Simulation summary

| Formula | Symmetry | System | Functional | Result |
|---|---|---|---|---|
| Ga4SnSb2Te | I-42m | - | r2SCAN+rVV10 | calculated band gap 0.5 eV |
| D03 trimanganese silicide | - | - | r2SCAN meta-GGA | shear modulus 83 GPa; Young's modulus 217 GPa |
| Al9BaCo2 | No. 191 | (10-10) face, nonmagnetic calculation | r2SCAN meta-GGA | surface energy 1.4 J/m2 |
| Cu2GeIn3 | No. 115 | - | r2SCAN meta-GGA | density 7.63 g/cm³; energy above competing phases 58 meV/atom; cohesive energy 3.14 eV/atom; states at Fermi level 0.32 per eV per atom |
| Co3PtGa5 | R3m | - | r2SCAN meta-GGA | density 9.86 g/cm³; energy above competing phases 44 meV/atom; cohesive energy 4.08 eV/atom; states at Fermi level 0.31 per eV per atom |
| ordered LaHf0.5Ti0.5O2N | No. 7 | - | Meep, on r2SCAN with the gap of HSE06 | efficiency of a flat lens's zone at 532 nm 64 % |
| ordered Rb0.75K0.25GaO2 | No. 14 | - | r2SCAN+rVV10 | calculated band gap 3.8 eV |
| Ba5Co2N4 | No. 130 | temperature: 300 | r2SCAN meta-GGA | share of the heat-carrying phonons' scattering that is by four-phonon collisions at 300 K by the Boltzmann equation in r2SCAN 10.5 %; free path beyond which half of the heat is carried at 300 K by the Boltzmann equation in r2SCAN 27.5 nm |
| MgZn3Sb4 | P21 | temperature: 900, bands: hse06, carriers: holes, doping: 19 | AMSET without the carriers' screening of phonons (r2SCAN's bands fitted to HSE06's, with spin-orbit coupling) | Seebeck coefficient with 10¹⁹ holes per cm³ at 900 K by AMSET 336 μV/K; peak power factor with holes at 900 K by AMSET 29.0 μW/(cm K²); peak power factor with holes at 900 K by AMSET along the best axis 34.5 μW/(cm K²); ratio of the best axis's peak power factor with holes at 900 K by AMSET to the worst axis's at that doping 1.5; peak figure of merit with holes at 900 K for an assumed lattice 1.26 |
| CuHfZr | No. 107 | (102) face | r2SCAN meta-GGA | surface energy 2.0 J/m2 |
| MgGa2O4 (magnesium gallium oxide) | No. 198 | - | HSE06 hybrid DFT | assured density-of-states mass of the electrons in HSE06 0.30 mₑ; least vertical distance from the electrons' band to the next, near its edge, in HSE06, up to 5 eV 2.85 eV |
| PbSr4Te5 | No. 166 | - | r2SCAN+rVV10 | net magnetic moment 0.0 μB/atom |
| N2ScTa | No. 194 | (10-13) face | r2SCAN meta-GGA | work function 3.0 eV |
| Cu4Ge | No. 87 | (231) face | r2SCAN meta-GGA | work function 4.8 eV |
| Ag2ZnSiTe4 | Pmn21 | - | r2SCAN meta-GGA | net magnetic moment 0.0 μB/atom |
| AsCsRbTe3Tl | No. 198 | - | HSE06 hybrid DFT | calculated band gap 1.9 eV |
| NaSe4Y3 | No. 65 | - | r2SCAN meta-GGA | bulk modulus 67 GPa |
| RuTeTi | No. 216 | gap: HSE06, wavelength: 1550, thickness: 500 | r2SCAN+rVV10 with independent particles and HSE06's gap, at long wavelengths | long-wave refractive index by independent particles 4.01; long-wave birefringence by independent particles 0.000 |
| Ti6Ni17Si7 | Fm-3m | - | r2SCAN meta-GGA | density 7.06 g/cm³; energy above competing phases 11 meV/atom; cohesive energy 5.35 eV/atom; states at Fermi level 0.47 per eV per atom |
| NH4Ga4F12 | P3m1 | wavelength: 633, thickness: 10 | r2SCAN meta-GGA | redness a* 48; yellowness b* 61; chroma C* 77; share of sunlight that a flat surface absorbs 53 %; transmittance of daylight through a film 10 nm thick 98 %; width of the hyperbolic range of photon energy 0.00 eV |
| AlCa3N | No. 221 | spin-orbit: if heavy | r2SCAN meta-GGA | phonon-limited resistivity at 300 K along the best direction in r2SCAN, with any correction for spin-orbit coupling 27.90 μΩ cm; ratio of the highest to the lowest resistivity by direction in r2SCAN, with any correction for spin-orbit coupling 1.00; phonon-limited resistivity at 77 K by Ziman's formula 3.76 μΩ cm; rise of the phonon-limited resistivity with temperature at 300 K in r2SCAN, with any correction for spin-orbit coupling 0.373 % per K; Drude lifetime of the electrons at 300 K in r2SCAN, with any correction for spin-orbit coupling 12.6 fs; plasma energy in r2SCAN, with any correction for spin-orbit coupling 3.73 eV |
| Au3Ba4Pt9 | No. 166 | (10-14) face | r2SCAN meta-GGA | work function 2.5 eV |
| Li6Ag3Sn | P4/mmm | - | r2SCAN meta-GGA | shear modulus 14 GPa; Young's modulus 36 GPa |
| Be3Se4Zn | No. 121 | - | a fit to the RPA's screening (on r2SCAN's bands) | inverse range of the screening 1.27 Å⁻¹ |